1. CoAlCrBSe<sub>6</sub> in No. 2: r2SCAN+rVV10 density ρ 5.00 g/cm^3, decomposition energy (negative if stable) 139 meV/atom, atomisation energy per atom 3.98 eV atom⁻¹
2. MnSnS<sub>2</sub> in No. 31: r2SCAN+rVV10 density ρ 4.27 g/cm^3, decomposition energy (negative if stable) 19 meV/atom, atomisation energy per atom 4.06 eV atom⁻¹
3. tetragonal InZrTaN4 in P41: r²SCAN E<sub>f</sub> -1.11 eV atom⁻¹
4. Sc<sub>4</sub>NiZn in No. 216: r²SCAN net spin moment 0.00 μB per atom
5. Ba7Mo4Tc4O24 in P-43m, double counting: following, bands: r2scan, kelvin: 600: r2SCAN+DMFT at 600 K, paramagnetic DMFT gap in the paramagnetic phase 0.0 eV, long-lived local magnetic moment (DMFT) 1.30 μ_B, instantaneous local moment from dynamical mean-field theory 2.04 μ_B
6. Cu2MnFeO4 in P-1: r2SCAN+U B<sub>0</sub> 149 GPa
7. Cs<sub>2</sub>HgS<sub>2</sub> in No. 65: r2SCAN+rVV10 density ρ 4.62 g/cm^3, decomposition energy (negative if stable) 32 meV/atom, atomisation energy per atom 2.71 eV atom⁻¹
8. rhombohedral Ti15MnC8 in R3m: r²SCAN mean atomic volume 13.2 A^3/atom